DFT results

crystal  space group  functional  net magnetic moment μ [Bohr magnetons per atom]
magnesium manganese antimonide MgMn$_3$Sb$_2$  P4/nmm  DFT (r2SCAN)  0.48
Ba3ZnS4  I-43m  DFT (r2SCAN)  0.00